{"compound": "indium at the Σ5 (210)[001] symmetric tilt grain boundary in fcc copper", "system": "on the Cu site under the strongest compression, 1 solute/0.86 nm²", "method": "r²SCAN", "remark": "this method missed its lab check", "segregation energy from a substitutional site in bulk Cu (negative if bound) [eV]": 0.02}
{"compound": "interfacial P in the Cu(111)/Ta-TaN(0001) coincidence interface (Ta-terminated TaN, WC structure type)", "system": "solute coverage 1 atom per 0.66 nm², 4:3 coincidence cell, 30° rotation, TaN strained -0.6% and -0.6%", "method": "r²SCAN", "remark": "not checked against measurements; an idealized interface, with no sites tried inside the TaN", "segregation energy from a substitutional site in bulk Cu (negative if bound) (most stable site) [eV]": -0.81}
{"compound": "Ru at the coincidence interface of Cu(111) with Ru(0001)", "system": "substituting on the most compressed Cu site, one solute atom per 0.72 nm², matched at 13:12 surface cells, rotated by 16.1°, Ru strained by -2.7% and -2.7%", "method": "r²SCAN", "remark": "not checked against measurements; an idealized interface, with no sites tried inside the Ru", "segregation energy from a substitutional site in bulk Cu (negative if bound) [eV]": 0.10}
{"compound": "interfacial F in the Cu(111)/Si3N4(0001) coincidence interface (beta polymorph of Si3N4)", "system": "substituting on the most open Cu site, one solute atom per 0.50 nm², matched at 9:1 surface cells, rotated by 0°, Si3N4 strained by -0.3% and -0.3%", "method": "r²SCAN", "remark": "not checked against measurements; an idealized interface, with no sites tried inside the Si3N4; the solute relaxes over 1 Å off that site", "segregation energy from a substitutional site in bulk Cu (negative if bound) [eV]": -1.25}
{"compound": "Ti at the coincidence interface of Cu(111) with Ti-terminated TiN(111)", "system": "one solute atom per 0.66 nm², matched at 4:3 surface cells, rotated by 30°, TiN strained by -2.4% and -2.4%", "method": "PBEsol", "remark": "not checked against measurements; an idealized interface, with no sites tried inside the TiN", "segregation energy from a substitutional site in bulk Cu (negative if bound) (most stable site) [eV]": -0.13}